Simulation summary

YCuOSe [R-3m], (0001) surface | learned potential, on a structure that it relaxed and DFT didn't | CO adsorption energy E_ads by machine-learned force field (MLFF-optimised geometry, not re-optimised with DFT) -0.84 eV
MgGaCl3 [R-3] | r2SCAN+rVV10 | heat of formation -1.61 eV per atom
CaNiAl4Si2 [P-3m1], (0001) surface, no spin | DFT-r2SCAN | E_surf 1.16 J/m²
La2C2Cl [C2/c] | r2SCAN+rVV10 | density ρ 5.41 g/cm³ | E_hull (compound itself excluded from the hull) -52 meV atom⁻¹ | energy of cohesion 6.22 eV per atom | total density of states (TDOS) at EF 0.26 per eV per atom
YZnAsO [R-3m] | DFT-r2SCAN | V/N 17.4 Å³ per atom
GaAs with dopant densities of 10^17.4 cm⁻³ for Be and 10^17.5 cm⁻³ for O after growth at 600 °C with anion share 0.5 | Our DFT code (r2SCAN) (remark: in holes, at the solubility limit) | common logarithm of the doping limit per cubic centimetre 9.771
RaNiSi [Pnma] | DFT-r2SCAN | heat of formation -0.38 eV per atom
In4AsP3 with +1.8% applied strain | golden rule with model ε(q) on k·p from HSE with spin-orbit coupling, exact exchange interpolated by composition | direct electron Auger coefficient Cn (log10) -29.75 cm⁶/s
GaSe grown at 450 °C (anion share 0.9) with Zn at a doping level of 10^18 cm⁻³ | VASP (PBEsol with hybrid band edges) | log10 of the hole concentration in cm⁻³ 15.64 | acceptor ionization energy 0.239 eV | log10 of the number of compensating elementary charges per cm³ 17.22 | solid solubility as log10(atoms/cm³) 15.81 | thermodynamic supersaturation 0.515 eV
B-doped (10^20 cm⁻³) SiGe with x_Ge = 15% and a growth temperature of 900 °C | VASP (PBEsol) | log10 of the hole concentration in cm⁻³ 20.00 | solid solubility as log10(atoms/cm³) 19.62 | thermodynamic supersaturation 0.113 eV
PbZr3Si4O16 [C222], (101)-oriented surface | r2SCAN+rVV10 | ionization potential (semilocal DFT) 8.16 eV | depth of the conduction band minimum below the vacuum level in semilocal DFT 5.35 eV
NbRh3 [P63/mmc] | DFT-PBE | total magnetic moment per atom 0.00 μ_B/atom